Computed values

wurtzite GaN alloyed with Zn and Ge at 4.17% and 4.17% of the cation sites, respectively, unstressed, disorder represented by a single Ga44Zn2Ge2N48 quasirandom cell by HSE06 (remark: not checked against measurements) => cell parameter a 3.186 angstrom, c-axis lattice parameter 5.180 angstrom
Al–Si co-doped polar o-phase Hf0.5Zr0.5O2 (Pca2_1) with Al on 6.25% and Si on 3.12% of cation sites, compensated by vacancies on 1.56% of O sites, unstressed, disorder represented by a single Zr15Hf14Al2SiO63 quasirandom cell by GGA-PBEsol (remark: not checked against measurements; the polar phase is strongly distorted) => cell parameter a 5.236 angstrom, lattice constant b 4.989 angstrom, c-axis lattice parameter 5.035 angstrom
polar orthorhombic ZrO2 (space group 29) with cation-site Tm at 18.8% and compensating O vacancies on 4.69% of the O sublattice, unstressed, disorder represented by a single Zr26Tm6O61 quasirandom cell by GGA-PBEsol (remark: not checked against measurements; the polar phase is strongly distorted) => cell parameter a 5.221 angstrom, lattice constant b 5.115 angstrom, c-axis lattice parameter 5.131 angstrom
wurtzite AlN alloyed with Mg and V at 16.7% and 8.33% of the cation sites, respectively, unstressed, disorder represented by a single Al36Mg8V4N48 quasirandom cell by GGA-PBEsol (remark: not checked against measurements) => cell parameter a 3.163 angstrom, c-axis lattice parameter 5.012 angstrom
GaN in the zinc blende structure with magnesium occupying 4.17% of the cation sites and oxygen 4.17% of the anion sites, unstressed, disorder represented by a single Ga46Mg2N46O2 quasirandom cell by LDA (remark: not checked against measurements) => cell parameter a 4.463 angstrom
TiO2 crystallized in the anatase phase, (100) film at -0.5% biaxial strain, space group Imma, the ideal anatase cell's axes by LDA (remark: not checked against measurements) => lattice parameter along the a axis 3.758 angstrom, lattice parameter b 3.724 angstrom, c-axis lattice constant 9.414 angstrom, Vf.u. 32.93 Å^3
wurtzite AlN with Yb on 4.17% of the cation sites, stress-free, one quasi-random Al46Yb2N48 cell by LDA (remark: not checked against measurements) => cell parameter a 3.114 angstrom, c-axis lattice parameter 4.966 angstrom
Ca-substituted wurtzite ZnO (8.33% cation-site substitution), (0001) layer biaxially strained by -2%, one Zn44Ca4O48 quasirandom cell, no configurational averaging by GGA-PBEsol (remark: not checked against measurements) => cell parameter a 3.207 angstrom, c-axis lattice parameter 5.347 angstrom
polar orthorhombic Hf0.5Zr0.5O2 (space group 29) with cation-site Gd at 6.25% and compensating O vacancies on 1.56% of the O sublattice, (111) layer biaxially strained by 0%, one Hf15Zr15Gd2O63 quasirandom cell, no configurational averaging by r2SCAN+rVV10 (remark: not checked against measurements) => cell parameter a 5.263 angstrom, lattice constant b 5.061 angstrom, c-axis lattice parameter 5.100 angstrom
polar orthorhombic HfO2 (space group 29) with cation-site Co at 3.12% and compensating O vacancies on 1.56% of the O sublattice, unstressed, disorder represented by a single Hf31CoO63 quasirandom cell by HSE06 (remark: not checked against measurements) => cell parameter a 5.238 angstrom, lattice constant b 5.032 angstrom, c-axis lattice parameter 5.072 angstrom
polar orthorhombic ZrO2 (space group 29) with cation-site Ca at 3.12% and compensating O vacancies on 1.56% of the O sublattice, (001) layer biaxially strained by +1%, one Zr31CaO63 quasirandom cell, no configurational averaging by r2SCAN+rVV10 (remark: not checked against measurements) => cell parameter a 5.326 angstrom, lattice constant b 5.115 angstrom, c-axis lattice parameter 5.071 angstrom
layered hexagonal (held flat) Al0.67Sc0.33N with Si on 12.5% of the cation sites and compensating vacancies on 4.17% of the cation sites, stress-free, one quasi-random Al24Sc16Si6N48 cell by r2SCAN+rVV10 (remark: not checked against measurements) => cell parameter a 3.409 angstrom, c-axis lattice parameter 4.280 angstrom
SrTiO3/SrSnO3 superlattice (perovskite structure, (001) orientation), repeat unit of 1 then 1 cation layers, unstressed, symmetry P1, pseudocubic cell with b ≥ a by LDA (remark: not checked against measurements; its symmetry isn't settled) => lattice parameter along the a axis 3.906 angstrom, lattice parameter b 3.919 angstrom, c-axis lattice constant 3.958 angstrom, Vf.u. 60.60 Å^3, avg. ∠M–X–M (X = anion linking MX₆ octahedra) 164.4 degrees, largest deviation of α, β or γ from 90° 0.3 degrees
halite-type Al0.67Sc0.33N with indium replacing 8.33% of the host cations, unstressed, disorder represented by a single Al28Sc16In4N48 quasirandom cell by GGA-PBEsol (remark: not checked against measurements) => cell parameter a 4.267 angstrom
polar orthorhombic ZrO2 with Te substituting for 12.5% of the cations, unstressed, disorder represented by a single Zr28Te4O64 quasirandom cell by LDA (remark: not checked against measurements) => cell parameter a 5.263 angstrom, lattice constant b 5.046 angstrom, c-axis lattice parameter 5.045 angstrom
polar orthorhombic (Pca21) HfO2 with Y on 6.25% of the cation sites and Nb on 6.25% of the cation sites, (001) film at -2% biaxial strain, one quasi-random Hf28Y2Nb2O64 cell by r2SCAN+rVV10 (remark: not checked against measurements) => cell parameter a 5.135 angstrom, lattice constant b 4.930 angstrom, c-axis lattice parameter 5.125 angstrom
polar orthorhombic (Pca21) ZrO2 with Y on 6.25% of the cation sites, Si on 3.12% of the cation sites and compensating vacancies on 1.56% of the O sites, stress-free, one quasi-random Zr29Y2SiO63 cell by HSE06 (remark: not checked against measurements) => cell parameter a 5.271 angstrom, lattice constant b 5.075 angstrom, c-axis lattice parameter 5.102 angstrom
MgO in the rock-salt structure with Be occupying 12 of the 16 Mg sites in the cell, lowest-energy configuration found, zero stress, space group I4132, pseudocubic axes with a ≤ b ≤ c by LDA (remark: not checked against measurements; the rock-salt cell is probably only metastable; the structure is a saddle, not a minimum) => lattice parameter along the a axis 3.753 angstrom, lattice parameter b 3.753 angstrom, c-axis lattice constant 3.753 angstrom, Vf.u. 13.21 Å^3
polar orthorhombic ZrO2 with Ti substituting for 6.25% of the cations, (001) layer biaxially strained by +3%, one Zr30Ti2O64 quasirandom cell, no configurational averaging by r2SCAN+rVV10 (remark: not checked against measurements) => cell parameter a 5.422 angstrom, lattice constant b 5.192 angstrom, c-axis lattice parameter 4.998 angstrom
In-substituted Al0.75Sc0.25N in the zinc blende structure, with an In cation site fraction of 16.7%, unstressed, disorder represented by a single Al28Sc12In8N48 quasirandom cell by r²SCAN (remark: not checked against measurements) => cell parameter a 4.596 angstrom
polar orthorhombic (Pca21) ZrO2 with La on 3.12% of the cation sites, Gd on 3.12% of the cation sites and compensating vacancies on 1.56% of the O sites, stress-free, one quasi-random Zr30LaGdO63 cell by r²SCAN (remark: not checked against measurements) => cell parameter a 5.306 angstrom, lattice constant b 5.091 angstrom, c-axis lattice parameter 5.133 angstrom
wurtzite Al0.75Sc0.25N alloyed with Ca and Si at 4.17% and 4.17% of the cation sites, respectively, unstressed, disorder represented by a single Al32Sc12Si2Ca2N48 quasirandom cell by r2SCAN+rVV10 (remark: not checked against measurements) => cell parameter a 3.239 angstrom, c-axis lattice parameter 5.019 angstrom
rock salt Al0.67Sc0.33N with La on 2.08% of the cation sites, stress-free, one quasi-random Al31Sc16LaN48 cell by GGA-PBEsol (remark: not checked against measurements) => cell parameter a 4.249 angstrom
polar orthorhombic (Pca21) HfO2 with Sr on 3.12% of the cation sites and compensating vacancies on 1.56% of the O sites, (001) film at +3% biaxial strain, one quasi-random Hf31SrO63 cell by LDA (remark: not checked against measurements) => cell parameter a 5.349 angstrom, lattice constant b 5.132 angstrom, c-axis lattice parameter 4.929 angstrom